Computed values

C20H38N2O8 in P-1, No. 2 by r2SCAN+rVV10 shifted to the HSE06 gap → refractive index at long wavelengths 1.60, electronic permittivity 2.55, refractive index at 589 nm 1.61, birefringence at long wavelengths 0.070, birefringence at 589 nm 0.077, Abbe number 62
C10H20Cl2CuN4O10 in P-1, No. 2 by r2SCAN+rVV10 shifted to the HSE06 gap → refractive index at long wavelengths 1.67, electronic permittivity 2.80, refractive index at 589 nm 1.70, birefringence at long wavelengths 0.288, birefringence at 589 nm 0.315, Abbe number 36
Ag5LaBa2Se6 in C2/m, No. 12 by r2SCAN+rVV10 shifted to the HSE06 gap → refractive index at long wavelengths 2.65, electronic permittivity 7.02, refractive index at 589 nm 2.95, birefringence at long wavelengths 0.089, birefringence at 589 nm 0.075, onset of direct absorption at 1 per μm 2.26 eV
C12H6N2S4 in P21/c, No. 14 by r2SCAN+rVV10 shifted to the HSE06 gap → refractive index at long wavelengths 2.17, electronic permittivity 4.72, refractive index at 589 nm 2.62, birefringence at long wavelengths 0.667, birefringence at 589 nm 1.177, onset of direct absorption at 1 per μm 2.44 eV
OsRhMgO6 in P42nm, No. 102 by r2SCAN shifted to the HSE06 gap → refractive index at long wavelengths 4.47, electronic permittivity 20.0, refractive index at 589 nm 2.50, birefringence at long wavelengths 0.252, birefringence at 589 nm 0.033, onset of direct absorption at 1 per μm 0.80 eV
Pa2LiKSe5 in I4/mcm, No. 140 by r2SCAN+rVV10 shifted to the HSE06 gap → refractive index at long wavelengths 3.58, electronic permittivity 12.8, refractive index at 589 nm 2.67, birefringence at long wavelengths 1.447, birefringence at 589 nm 0.004, onset of direct absorption at 1 per μm 0.76 eV
LiTc2Br8 in P1 by r2SCAN+rVV10 shifted to the HSE06 gap → refractive index at long wavelengths 2.54, electronic permittivity 6.46, refractive index at 589 nm 2.47, birefringence at long wavelengths 0.589, birefringence at 589 nm 0.887, onset of direct absorption at 1 per μm 1.22 eV
RbNiSe2O8 in R-3, No. 148 by r2SCAN+U shifted to the HSE06 gap → refractive index at long wavelengths 1.92, electronic permittivity 3.68, refractive index at 589 nm 2.10, birefringence at long wavelengths 0.237, birefringence at 589 nm 0.410, onset of direct absorption at 1 per μm 2.35 eV
C9H9N3O2 in P-1 by r2SCAN+rVV10 shifted to the HSE06 gap → refractive index at long wavelengths 1.93, electronic permittivity 3.73, refractive index at 589 nm 2.12, birefringence at long wavelengths 0.693, birefringence at 589 nm 1.001, onset of direct absorption at 1 per μm 2.35 eV
PuZn2HgO6 in P1, No. 1 by r2SCAN shifted to the HSE06 gap → refractive index at long wavelengths 2.17, electronic permittivity 4.70, refractive index at 589 nm 2.29, birefringence at long wavelengths 0.190, birefringence at 589 nm 0.204, onset of direct absorption at 1 per μm 2.55 eV
RuCoLi4O6 in C2, No. 5 by r2SCAN+U shifted to the HSE06 gap → refractive index at long wavelengths 2.31, electronic permittivity 5.35, refractive index at 589 nm 2.48, birefringence at long wavelengths 0.187, birefringence at 589 nm 0.233, Abbe number 7.7
ThAg2Rb2Se4 in C2/m, No. 12 by r2SCAN+rVV10 shifted to the HSE06 gap → refractive index at long wavelengths 2.41, electronic permittivity 5.82, refractive index at 589 nm 2.63, birefringence at long wavelengths 0.141, birefringence at 589 nm 0.221, onset of direct absorption at 1 per μm 2.43 eV
ZnAg2CeF8 in P-1, No. 2 by r2SCAN shifted to the HSE06 gap → refractive index at long wavelengths 1.86, electronic permittivity 3.47, refractive index at 589 nm 2.22, birefringence at long wavelengths 0.183, birefringence at 589 nm 0.629, onset of direct absorption at 1 per μm 1.98 eV
NbGa2LiO6 in C2/c, No. 15 by r2SCAN shifted to the HSE06 gap → refractive index at long wavelengths 1.96, electronic permittivity 3.84, refractive index at 589 nm 2.00, birefringence at long wavelengths 0.137, birefringence at 589 nm 0.152, Abbe number 32
Al2SiTe6 in C2/c, No. 15 by r2SCAN+rVV10 shifted to the HSE06 gap → refractive index at long wavelengths 2.79, electronic permittivity 7.81, refractive index at 589 nm 3.42, birefringence at long wavelengths 0.508, birefringence at 589 nm 1.047, onset of direct absorption at 1 per μm 2.05 eV
Tl2TeS8 in P-1, No. 2 by r2SCAN+rVV10 shifted to the HSE06 gap → refractive index at long wavelengths 2.71, electronic permittivity 7.35, refractive index at 589 nm 3.23, birefringence at long wavelengths 0.676, birefringence at 589 nm 0.952, onset of direct absorption at 1 per μm 2.04 eV
Y2CaPo4 in P2/m, No. 10 by r2SCAN+rVV10 shifted to the HSE06 gap → refractive index at long wavelengths 2.93, electronic permittivity 8.60, refractive index at 589 nm 3.68, birefringence at long wavelengths 0.180, birefringence at 589 nm 0.622, onset of direct absorption at 1 per μm 2.24 eV
K2CuC2O6 in Fdd2, No. 43 by r2SCAN shifted to the HSE06 gap → refractive index at long wavelengths 1.60, electronic permittivity 2.56, refractive index at 589 nm 1.63, birefringence at long wavelengths 0.171, birefringence at 589 nm 0.194, Abbe number 30
Sr4OI6 in P63mc, No. 186 by r2SCAN+rVV10 shifted to the HSE06 gap → refractive index at long wavelengths 2.03, electronic permittivity 4.12, refractive index at 589 nm 2.09, birefringence at long wavelengths 0.004, birefringence at 589 nm 0.004, Abbe number 23
FeYTeO6 in P-31c, No. 163 by r2SCAN+U shifted to the HSE06 gap → refractive index at long wavelengths 1.94, electronic permittivity 3.78, refractive index at 589 nm 1.99, birefringence at long wavelengths 0.079, birefringence at 589 nm 0.089, Abbe number 30
elpasolite YbNaCs2Br6 by r2SCAN+rVV10 shifted to the HSE06 gap → refractive index at long wavelengths 1.74, electronic permittivity 3.03, refractive index at 589 nm 1.82, onset of direct absorption at 1 per μm 2.63 eV, calculated onset above band gap 0.01 eV, onset of direct absorption at 10 per μm 2.88 eV
HgTl2Br2Cl2 in C2/m, No. 12 by r2SCAN+rVV10 shifted to the HSE06 gap → refractive index at long wavelengths 2.18, electronic permittivity 4.76, refractive index at 589 nm 2.31, birefringence at long wavelengths 0.094, birefringence at 589 nm 0.132, onset of direct absorption at 1 per μm 2.81 eV
Rb2KTl3F6 in C2/m by r2SCAN shifted to the HSE06 gap → refractive index at long wavelengths 1.74, electronic permittivity 3.01, refractive index at 589 nm 1.78, birefringence at long wavelengths 0.037, birefringence at 589 nm 0.048, Abbe number 26
HfF4 in P42/m by r2SCAN shifted to the HSE06 gap → refractive index at long wavelengths 1.59, electronic permittivity 2.52, refractive index at 589 nm 1.60, birefringence at long wavelengths 0.004, birefringence at 589 nm 0.005, Abbe number 93 [experiment: HfF4 (C2/c): size of the birefringence = 0.04 (at 589 nm)]
ULi2Cs2S4 in C2/m, No. 12 by r2SCAN+rVV10 shifted to the HSE06 gap → refractive index at long wavelengths 2.05, electronic permittivity 4.22, refractive index at 589 nm 2.14, birefringence at long wavelengths 0.142, birefringence at 589 nm 0.213, onset of direct absorption at 1 per μm 2.81 eV
calcium hafnate in P4/mbm, No. 127 by r2SCAN shifted to the HSE06 gap → refractive index at long wavelengths 1.96, electronic permittivity 3.83, refractive index at 589 nm 1.99, birefringence at long wavelengths 0.021, birefringence at 589 nm 0.021, Abbe number 42
strontium germanate in P21/c, No. 14 by r2SCAN shifted to the HSE06 gap → refractive index at long wavelengths 1.69, electronic permittivity 2.87, refractive index at 589 nm 1.71, birefringence at long wavelengths 0.049, birefringence at 589 nm 0.051, Abbe number 51
HgK2Rb2As2 in R-3m, No. 166 by r2SCAN+rVV10 shifted to the HSE06 gap → refractive index at long wavelengths 2.34, electronic permittivity 5.49, refractive index at 589 nm 2.97, birefringence at long wavelengths 0.709, birefringence at 589 nm 1.269, onset of direct absorption at 1 per μm 2.05 eV
C24H27NO6 in P1, No. 1 by r2SCAN+rVV10 shifted to the HSE06 gap → refractive index at long wavelengths 1.75, electronic permittivity 3.08, refractive index at 589 nm 1.81, birefringence at long wavelengths 0.262, birefringence at 589 nm 0.316, Abbe number 17
K4P2O7 in P63/mmc by r2SCAN shifted to the HSE06 gap → refractive index at long wavelengths 1.50, electronic permittivity 2.25, refractive index at 589 nm 1.51, birefringence at long wavelengths 0.002, birefringence at 589 nm 0.002, Abbe number 74 [experiment: K4P2O7 (phase not stated): refractive index = 1.495 (at 589 nm, in the basal plane)]
sodium thioarsenate in P-421c, No. 114 by r2SCAN shifted to the HSE06 gap → refractive index at long wavelengths 2.10, electronic permittivity 4.40, refractive index at 589 nm 2.19, birefringence at long wavelengths 0.013, birefringence at 589 nm 0.016, onset of direct absorption at 1 per μm 3.62 eV
Li5VO9P2 in Ibam, No. 72 by r2SCAN+U shifted to the HSE06 gap → refractive index at long wavelengths 1.72, electronic permittivity 2.97, refractive index at 589 nm 1.79, birefringence at long wavelengths 0.240, birefringence at 589 nm 0.388, onset of direct absorption at 1 per μm 3.07 eV